DFT-r2SCAN run on zinc orthostannate (Zn2SnO4) (P4122), Co-on-Sn substitution (Co_Sn) (remark: this charge state isn't settled) finished: cobalt Bader net charge at a total defect charge of +3 = 1.55 e
DFT-r2SCAN run on ferroelectric lithium tantalate, Co-on-Ta substitution (Co_Ta) (remark: this charge state isn't settled) finished: cobalt Bader net charge at a total defect charge of +6 = 1.76 e, cobalt Bader net charge at a total defect charge of +3 = 1.79 e, cobalt Bader net charge at a total defect charge of -2 = 1.56 e
r2SCAN+rVV10 run on 2H-molybdenum diselenide, Co at an interstitial site (Co_i) finished: cobalt Bader net charge at a total defect charge of +1 = 0.55 e, cobalt Bader net charge at a total defect charge of 0 = 0.36 e, cobalt Bader net charge at a total defect charge of -1 = 0.23 e